Simulation summary

We ran ωB97M-V with measured sublimation enthalpies on the reaction Mo((CH3)3CN)2Cl2(g) + 9 H2O2(g) → Mo(s) + 2 CH3CN(g) + 4 CO(g) + 2 HCl(g) + 14 H2O(g) (remark: this method missed its lab check) and found that its enthalpy of reaction at 298 K is -23.82 eV.
When the overall reaction MoCl$_{5}$(g) + (13/2) SiH$_{2}$Cl$_{2}$(g) = MoSi$_{2}$(s) + (9/2) SiCl$_{4}$(g) + (13/2) H$_{2}$(g) is calculated with ωB97M(2) with measured sublimation enthalpies and rev-vdW-DF2's formation energy of the solid (remark: the same calculation in ωB97M-V missed its lab check), the enthalpy of reaction at 298 K is -6.39 eV.
We ran ωB97M(2) with measured sublimation enthalpies on the reaction Ir(C2H4)2Cp(g) + 18 HCOOH(g) → Ir(s) + 27 CO(g) + 31/2 H2(g) + 9 H2O(g) (remark: the same calculation in ωB97M-V missed its lab check) and found that its enthalpy of reaction at 298 K is 15.99 eV.
When the reaction RuO4(g) + 1/3 (CH3)3CNH2(g) → Ru(s) + 4/3 CO2(g) + 1/3 NH3(g) + 4/3 H2O(g) is calculated with ωB97M-V with measured sublimation enthalpies (remark: this method missed its lab check), the enthalpy of reaction at 298 K is -8.13 eV.